Q: What does HSE06 on r2SCAN geometries give for an O atom (bonded to 1 Ga and 3 Zn; 3.44 Å from the defect) at an O vacancy (charge 0; the missing O was bonded to 2 In and 1 Zn; nearest metals In at 1.8 Å, In at 1.9 Å, Zn at 2.0 Å, Ga at 3.0 Å and Zn at 3.4 Å) in melt-quenched amorphous InGaZnO4 (quench rate 3 K/ps) (remark: such values missed their lab check; a learned potential made the glass)?
A: The ¹⁷O quadrupolar coupling constant C_Q is 3.80 MHz.

Q: What does LAK on r2SCAN geometries give for an O atom (bonded to 2 In and 1 Ga at 1.84 to 2.22 Å) in amorphous In-Ga-Zn-O (In:Ga:Zn = 2:2:1) (no defects, quench #6) (remark: such values missed their lab check; a learned potential made the glass)?
A: The ¹⁷O quadrupolar coupling constant C_Q is 4.69 MHz.

Q: What does r2SCAN give for an O atom (bonded to 3 In and 1 Zn; 3.88 Å from the defect) at an O vacancy holding one H (charge -1; as H on metal; the missing O was bonded to 2 In and 2 Ga; nearest metals Ga at 2.0 Å, In at 2.1 Å, In at 2.2 Å, Ga at 2.2 Å and In at 3.5 Å) in amorphous In-Ga-Zn oxide (In:Ga:Zn = 3:2:1) (remark: such values missed their lab check; a learned potential made the glass; metals trap two of the electrons, and in HSE06 such forms are almost never as stable as charge +1)?
A: The ¹⁷O quadrupolar coupling constant C_Q is 3.82 MHz and the quadrupole asymmetry parameter η is 0.72.

Task: estimate the r2SCAN result for an O atom (bonded to 1 Ga and 2 Zn; 3.62 Å from the defect) at an O vacancy (charge +2; the missing O was bonded to 4 Zn; nearest metals Zn at 2.2 Å, Zn at 2.6 Å, Zn at 3.0 Å, Ga at 3.1 Å and Zn at 3.2 Å) in a-GaZnO (Ga:Zn = 1:2) (remark: such values missed their lab check; a learned potential made the glass).
Answer: ¹⁷O quadrupolar coupling constant C_Q 4.40 MHz and quadrupole asymmetry parameter η 0.87

Q: What does HSE06 on r2SCAN geometries give for an O atom (bonded to 2 In and 2 Ga; to 2 In and 1 Ga without the defect; 2.93 Å from the defect) at an O vacancy holding one H (charge -1; as H on metal; the missing O was bonded to 2 In and 2 Ga; nearest metals Ga at 1.9 Å, Ga at 2.4 Å, In at 2.5 Å, In at 2.6 Å and In at 2.7 Å) in a-InGaO (In:Ga = 1:2) (remark: such values missed their lab check; a learned potential made the glass; metals trap two of the electrons, and in HSE06 such forms are almost never as stable as charge +1)?
A: The ¹⁷O quadrupolar coupling constant C_Q is 3.29 MHz.

Task: estimate the LAK on r2SCAN geometries result for an O atom (bonded to 3 In and 1 Zn; 3.99 Å from the defect) at an O vacancy (charge 0; the missing O was bonded to 1 In, 1 Ga and 2 Zn; nearest metals Ga at 1.7 Å, In at 1.9 Å, Zn at 2.4 Å, Zn at 2.9 Å and Zn at 2.9 Å) in amorphous In-Ga-Zn oxide (In:Ga:Zn = 3:1:2) (remark: such values missed their lab check; a learned potential made the glass; includes a lasting rearrangement of the glass).
Answer: ¹⁷O quadrupolar coupling constant C_Q -1.30 MHz

Q: What does r2SCAN give for an O atom (bonded to 5 In at 2.18 to 2.41 Å) in amorphous In-Zn oxide (In:Zn = 5:1) (defect-free, quenched sample 1) (remark: such values missed their lab check; a learned potential made the glass)?
A: The ¹⁷O quadrupolar coupling constant C_Q is 2.29 MHz and the quadrupole asymmetry parameter η is 0.28.

Task: estimate the HSE06 on r2SCAN geometries result for an O atom (bonded to 2 In and 1 Zn; 3.47 Å from the defect) at interstitial H (charge -1; as H on metal; nearest metals Zn at 1.5 Å, In at 2.0 Å, In at 3.3 Å, Zn at 3.6 Å and In at 3.7 Å) in amorphous In-Ga-Zn oxide (In:Ga:Zn = 1:1:2) (remark: such values missed their lab check; a learned potential made the glass; usually not the lowest form at this charge; includes a lasting rearrangement of the glass).
Answer: ¹⁷O quadrupolar coupling constant C_Q 4.20 MHz